DFT results

Calculations on Cl on O's site in amorphous In-Ga-Zn oxide (In:Ga:Zn = 3:2:1) with DD-PBE0 (remark: a learned potential made the glass; not checked against measurements; some of the neutral vacancies are shallow in r2SCAN, and may ionise in a larger cell) yield a standard deviation over sites of the Fermi level, counted upwards from the conduction band minimum, at which the ion takes two electrons and parts into a neutral O vacancy and a distant ion (charge +1) of 0.30 eV.